Computed values

Task: estimate the r2SCAN result for the bcc molybdenum (110) junction containing 12.5 chlorine atoms per square nanometre at the interface (from bottom to top, no twist between close-packed directions) (remark: this method missed its lab check; an idealized interface; a small or negative work is unsure).
Answer: work of separation for the easiest cleavage plane 0.04 J m⁻²

Task: estimate the RPBE result for the Σ5 (001) twist grain boundary in bcc W (remark: not checked against measurements).
Answer: work of separation 4.89 J m⁻²

Q: What does PBEsol give for fcc copper bicrystal with a Σ3 [11̄0] asymmetric tilt boundary joining (7 7 1̄1) and (5̄ 5̄ 13) planes (remark: not checked against measurements; a lower structure may exist)?
A: The work of separation is 3.08 J m⁻².

Task: estimate the RPBE result for the (30-35)[1-210] symmetric tilt grain boundary in hcp Ru (remark: not checked against measurements).
Answer: work of separation 4.29 J m⁻²

Q: What does RPBE give for the Σ29 (520)[001] symmetric tilt grain boundary in CsCl-type RuAl (remark: not checked against measurements; a lower structure may exist)?
A: The work of separation is 3.17 J m⁻².